Calculated properties

CuGaTi2O6 (R3) by PBEsol => volume per atom 10.1 Å3/atom